[PET-OMat-S (machine-learned potential)] YIr in P63/mmc: single-crystal elastic constant C44 = 40.78 GPa, Poisson's ratio (Hill) = 0.332, polycrystalline P-wave velocity = 4.009 km s⁻¹, v_t (polycrystal) = 2.010 km s⁻¹, θ_D^el = 235.7 K
[PET-OMAD-S (machine-learned potential)] HfZr4Au in P4/mmm: single-crystal elastic constant C44 = 51.57 GPa, Poisson's ratio (Hill) = 0.394, polycrystalline P-wave velocity = 3.623 km s⁻¹, v_t (polycrystal) = 1.514 km s⁻¹, θ_D^el = 184.3 K
[PET-OMat-S (machine-learned potential)] ScZn2Si in P4/mmm: single-crystal elastic constant C44 = 55.21 GPa, Poisson's ratio (Hill) = 0.250, polycrystalline P-wave velocity = 5.356 km s⁻¹, v_t (polycrystal) = 3.091 km s⁻¹, θ_D^el = 404.4 K
[PBEsol] Mg2Hg4Se5Te in P3m1: single-crystal elastic constant C44 = 11.13 GPa, Poisson's ratio (Hill) = 0.372, polycrystalline P-wave velocity = 3.134 km s⁻¹, v_t (polycrystal) = 1.413 km s⁻¹, θ_D^el = 154.5 K
[PET-OMat-S (machine-learned potential)] FeGeF6 in R-3: single-crystal elastic constant C44 = 37.30 GPa, Poisson's ratio (Hill) = 0.122, polycrystalline P-wave velocity = 3.789 km s⁻¹, v_t (polycrystal) = 2.486 km s⁻¹, θ_D^el = 342.1 K
[SevenNet-l3i5 (machine-learned potential)] MgCdZn2O4 in I-42m: single-crystal elastic constant C44 = 52.75 GPa, Poisson's ratio (Hill) = 0.368, polycrystalline P-wave velocity = 5.580 km s⁻¹, v_t (polycrystal) = 2.551 km s⁻¹, θ_D^el = 360.5 K
[PET-OMAD-S (machine-learned potential)] Ca2Zn2Sb2O in P63/mmc: single-crystal elastic constant C44 = 29.64 GPa, Poisson's ratio (Hill) = 0.298, polycrystalline P-wave velocity = 4.248 km s⁻¹, v_t (polycrystal) = 2.280 km s⁻¹, θ_D^el = 271.3 K
[MACE-MPA-0 (machine-learned potential)] MgHg2Zn4O7 in R3m: single-crystal elastic constant C44 = 19.63 GPa, Poisson's ratio (Hill) = 0.374, polycrystalline P-wave velocity = 4.552 km s⁻¹, v_t (polycrystal) = 2.044 km s⁻¹, θ_D^el = 285.7 K
[PET-MAD-S 1.6 (machine-learned potential)] KIrS2 in P-3m1: single-crystal elastic constant C44 = 27.44 GPa, Poisson's ratio (Hill) = 0.286, polycrystalline P-wave velocity = 4.359 km s⁻¹, v_t (polycrystal) = 2.388 km s⁻¹, θ_D^el = 290.6 K
[PET-OMat-S (machine-learned potential)] Sn3As2Se6 in P-3: single-crystal elastic constant C44 = 19.40 GPa, largest normal-mode wavenumber at the simulation cell's Brillouin-zone center = 239.8 cm^-1, Poisson's ratio (Hill) = 0.331, polycrystalline P-wave velocity = 3.039 km s⁻¹, v_t (polycrystal) = 1.529 km s⁻¹, θ_D^el = 166.1 K
[PET-OMAD-S+D3(BJ) (machine-learned potential)] In3GaAl2P6 in P-4m2: single-crystal elastic constant C44 = 44.21 GPa, Poisson's ratio (Hill) = 0.311, Vickers hardness (empirical model) = 5.071 GPa, polycrystalline P-wave velocity = 5.476 km s⁻¹, v_t (polycrystal) = 2.865 km s⁻¹, θ_D^el = 339.9 K
[PET-OMat-S (machine-learned potential)] Sr4Ag2N in I4/mmm: single-crystal elastic constant C44 = 4.76 GPa, Poisson's ratio (Hill) = 0.333, polycrystalline P-wave velocity = 3.141 km s⁻¹, v_t (polycrystal) = 1.573 km s⁻¹, θ_D^el = 166.3 K